Computed values

| Formula | Symmetry | System | Method | Remark | Result |
|---|---|---|---|---|---|
| cubic Ag2O | Pn-3m | electrons | HSE06 + SOC | - | S at carrier concentration 1e+18 cm⁻³ and T = 900 K -538 μV/K; S at carrier concentration 1e+19 cm⁻³ and T = 900 K -356 μV/K; S at carrier concentration 1e+20 cm⁻³ and T = 900 K -171 μV/K |
| AgAlSe2 | P42/m | mobile electrons | HSE06 + SOC | - | S at carrier concentration 1e+18 cm⁻³ and T = 900 K -587 μV/K; S at carrier concentration 1e+19 cm⁻³ and T = 900 K -390 μV/K; S at carrier concentration 1e+20 cm⁻³ and T = 900 K -208 μV/K; S at carrier concentration 1e+21 cm⁻³ and T = 900 K -119 μV/K |
| BaMgTe2O7 | Ama2 | mobile electrons | HSE06 + SOC | - | S at carrier concentration 1e+18 cm⁻³ and T = 900 K -668 μV/K; S at carrier concentration 1e+19 cm⁻³ and T = 900 K -470 μV/K; S at carrier concentration 1e+20 cm⁻³ and T = 900 K -272 μV/K; S at carrier concentration 1e+21 cm⁻³ and T = 900 K -81 μV/K |
| Mg4P6N12S | I-43m | mobile electrons | HSE06 + SOC | - | S at carrier concentration 1e+18 cm⁻³ and T = 900 K -552 μV/K; S at carrier concentration 1e+19 cm⁻³ and T = 900 K -355 μV/K; S at carrier concentration 1e+20 cm⁻³ and T = 900 K -172 μV/K; S at carrier concentration 1e+21 cm⁻³ and T = 900 K -74 μV/K |
| Cu2MgRh4S8 | R-3m | mobile electrons | r²SCAN + SOC | The undoped crystal's own electrons and holes change the coefficient by 10 μV/K or more up to 10¹⁸ per cm³ at 300 K, up to 10¹⁹ at 600 K and up to 10²⁰ at 900 K, and the second set's often at heavier doping and lower temperature too. Those values hang on the gap, and on giving electrons and holes the same relaxation time. r2SCAN usually makes a gap too narrow. HSE06 gives these bands a gap of 0.98 eV | S at carrier concentration 1e+18 cm⁻³ and T = 900 K -175 μV/K; S at carrier concentration 1e+19 cm⁻³ and T = 900 K -184 μV/K; S at carrier concentration 1e+20 cm⁻³ and T = 900 K -216 μV/K; S at carrier concentration 1e+21 cm⁻³ and T = 900 K -107 μV/K |
| Cu2Al2TeS3 | C2 | mobile electrons | HSE06 + SOC | - | S at carrier concentration 1e+18 cm⁻³ and T = 900 K -491 μV/K; S at carrier concentration 1e+19 cm⁻³ and T = 900 K -298 μV/K; S at carrier concentration 1e+20 cm⁻³ and T = 900 K -143 μV/K |
| GeSeS | Pmm2 | mobile electrons | r²SCAN + SOC | The undoped crystal's own electrons and holes change the coefficient by 10 μV/K or more up to 10¹⁹ per cm³ at 600 K and up to 10¹⁹ at 900 K, and the second set's often at heavier doping and lower temperature too. Those values hang on the gap, and on giving electrons and holes the same relaxation time. r2SCAN usually makes a gap too narrow. HSE06 gives these bands a gap of 0.92 eV | S at carrier concentration 1e+18 cm⁻³ and T = 900 K -101 μV/K; S at carrier concentration 1e+19 cm⁻³ and T = 900 K -163 μV/K; S at carrier concentration 1e+20 cm⁻³ and T = 900 K -204 μV/K; S at carrier concentration 1e+21 cm⁻³ and T = 900 K -92 μV/K |
| BeAl2SiN4 | I-42m | mobile electrons | HSE06 + SOC | - | S at carrier concentration 1e+18 cm⁻³ and T = 900 K -556 μV/K; S at carrier concentration 1e+19 cm⁻³ and T = 900 K -361 μV/K; S at carrier concentration 1e+20 cm⁻³ and T = 900 K -193 μV/K |
| Cu2CdSiSe4 | Pmn21 | mobile electrons | HSE06 + SOC | - | S at carrier concentration 1e+18 cm⁻³ and T = 900 K -395 μV/K; S at carrier concentration 1e+19 cm⁻³ and T = 900 K -207 μV/K; S at carrier concentration 1e+20 cm⁻³ and T = 900 K -77 μV/K |
| K4SrU3O12 | Im-3m | mobile holes (h⁺) | r²SCAN + SOC | - | S at carrier concentration 1e+18 cm⁻³ and T = 900 K 734 μV/K; S at carrier concentration 1e+19 cm⁻³ and T = 900 K 536 μV/K; S at carrier concentration 1e+20 cm⁻³ and T = 900 K 338 μV/K; S at carrier concentration 1e+21 cm⁻³ and T = 900 K 147 μV/K |
| LiB6C | Amm2 | mobile electrons | HSE06 + SOC | - | S at carrier concentration 1e+18 cm⁻³ and T = 900 K -493 μV/K; S at carrier concentration 1e+19 cm⁻³ and T = 900 K -298 μV/K; S at carrier concentration 1e+20 cm⁻³ and T = 900 K -125 μV/K |
| Cu4TiTe4 | I-42m | holes | r²SCAN + SOC | The undoped crystal's own electrons and holes change the coefficient by 10 μV/K or more up to 10¹⁹ per cm³ at 900 K, and the second set's often at heavier doping and lower temperature too. Those values hang on the gap, and on giving electrons and holes the same relaxation time. r2SCAN usually makes a gap too narrow. HSE06 gives these bands a gap of 1.47 eV | S at carrier concentration 1e+18 cm⁻³ and T = 900 K 350 μV/K; S at carrier concentration 1e+19 cm⁻³ and T = 900 K 571 μV/K; S at carrier concentration 1e+20 cm⁻³ and T = 900 K 390 μV/K; S at carrier concentration 1e+21 cm⁻³ and T = 900 K 200 μV/K |
| Te2Se | R3m | mobile holes (h⁺) | HSE06 + SOC | - | S at carrier concentration 1e+18 cm⁻³ and T = 900 K -5 μV/K; S at carrier concentration 1e+19 cm⁻³ and T = 900 K 236 μV/K; S at carrier concentration 1e+20 cm⁻³ and T = 900 K 362 μV/K; S at carrier concentration 1e+21 cm⁻³ and T = 900 K 180 μV/K |
| cementite-type Pd3Si | - | mobile electrons | r²SCAN + SOC | The undoped crystal's own electrons and holes change the coefficient by 10 μV/K or more up to 10²¹ per cm³ at 300 K, up to 10²¹ at 600 K and up to 10²¹ at 900 K, and the second set's often at heavier doping and lower temperature too. Those values, of which some even have their sign reversed, hang on the overlap, and on giving electrons and holes the same relaxation time | S at carrier concentration 1e+18 cm⁻³ and T = 900 K 4 μV/K; S at carrier concentration 1e+19 cm⁻³ and T = 900 K 3 μV/K; S at carrier concentration 1e+20 cm⁻³ and T = 900 K 2 μV/K; S at carrier concentration 1e+21 cm⁻³ and T = 900 K -6 μV/K |
| PrRhC2 | Amm2 | electrons | r²SCAN + SOC | The undoped crystal's own electrons and holes change the coefficient by 10 μV/K or more up to 10²¹ per cm³ at 300 K, up to 10²¹ at 600 K and up to 10²¹ at 900 K, and the second set's often at heavier doping and lower temperature too. Those values hang on the overlap, and on giving electrons and holes the same relaxation time. r2SCAN can close a real gap | S at carrier concentration 1e+18 cm⁻³ and T = 900 K -18 μV/K; S at carrier concentration 1e+19 cm⁻³ and T = 900 K -18 μV/K; S at carrier concentration 1e+20 cm⁻³ and T = 900 K -19 μV/K; S at carrier concentration 1e+21 cm⁻³ and T = 900 K -23 μV/K |
| Rb2CrO4 | Pnma | mobile holes (h⁺) | r²SCAN + SOC | The holes are so heavy that they may hop rather than move in bands, which the calculation assumes | S at carrier concentration 1e+18 cm⁻³ and T = 900 K 880 μV/K; S at carrier concentration 1e+19 cm⁻³ and T = 900 K 681 μV/K; S at carrier concentration 1e+20 cm⁻³ and T = 900 K 483 μV/K; S at carrier concentration 1e+21 cm⁻³ and T = 900 K 284 μV/K |
| Sr2ZnSbP | P21/m | holes | HSE06 + SOC | - | S at carrier concentration 1e+18 cm⁻³ and T = 900 K 486 μV/K; S at carrier concentration 1e+19 cm⁻³ and T = 900 K 313 μV/K; S at carrier concentration 1e+20 cm⁻³ and T = 900 K 142 μV/K |
| CIPS (CuInP2S6) | - | mobile electrons | HSE06 + SOC | - | S at carrier concentration 1e+18 cm⁻³ and T = 900 K -526 μV/K; S at carrier concentration 1e+19 cm⁻³ and T = 900 K -331 μV/K; S at carrier concentration 1e+20 cm⁻³ and T = 900 K -158 μV/K; S at carrier concentration 1e+21 cm⁻³ and T = 900 K -66 μV/K |
| ZnBe3Se4 | P-43m | mobile holes (h⁺) | r²SCAN + SOC | - | S at carrier concentration 1e+18 cm⁻³ and T = 900 K 680 μV/K; S at carrier concentration 1e+19 cm⁻³ and T = 900 K 482 μV/K; S at carrier concentration 1e+20 cm⁻³ and T = 900 K 290 μV/K; S at carrier concentration 1e+21 cm⁻³ and T = 900 K 133 μV/K |
| Ba3As2P | P-62m | mobile electrons | HSE06 + SOC | - | S at carrier concentration 1e+18 cm⁻³ and T = 900 K -528 μV/K; S at carrier concentration 1e+19 cm⁻³ and T = 900 K -358 μV/K; S at carrier concentration 1e+20 cm⁻³ and T = 900 K -181 μV/K; S at carrier concentration 1e+21 cm⁻³ and T = 900 K -68 μV/K |
| Rb6OBr4 | R-3c | electrons | HSE06 + SOC | - | S at carrier concentration 1e+18 cm⁻³ and T = 900 K -514 μV/K; S at carrier concentration 1e+19 cm⁻³ and T = 900 K -318 μV/K; S at carrier concentration 1e+20 cm⁻³ and T = 900 K -140 μV/K |
| Zn2BeO3 | Imm2 | holes | r²SCAN + SOC | - | S at carrier concentration 1e+18 cm⁻³ and T = 900 K 765 μV/K; S at carrier concentration 1e+19 cm⁻³ and T = 900 K 567 μV/K; S at carrier concentration 1e+20 cm⁻³ and T = 900 K 371 μV/K; S at carrier concentration 1e+21 cm⁻³ and T = 900 K 190 μV/K |
| antifluorite Rb2O | Fm-3m | electrons | r²SCAN + SOC | - | S at carrier concentration 1e+18 cm⁻³ and T = 900 K -509 μV/K; S at carrier concentration 1e+19 cm⁻³ and T = 900 K -313 μV/K; S at carrier concentration 1e+20 cm⁻³ and T = 900 K -136 μV/K |
| alpha-KNO3 | Pnma | holes | HSE06 + SOC | The holes are so heavy that they may hop rather than move in bands, which the calculation assumes | S at carrier concentration 1e+18 cm⁻³ and T = 900 K 845 μV/K; S at carrier concentration 1e+19 cm⁻³ and T = 900 K 646 μV/K; S at carrier concentration 1e+20 cm⁻³ and T = 900 K 448 μV/K; S at carrier concentration 1e+21 cm⁻³ and T = 900 K 248 μV/K |